Task: estimate the r2SCAN meta-GGA result for Cd migration by the vacancy mechanism in Ta2AlC (P63/mmc) (on Al's site, paired with a vacancy of Al) (remark: this method missed its lab check).
Answer: diffusion activation energy at constant vacancy concentration 0.73 eV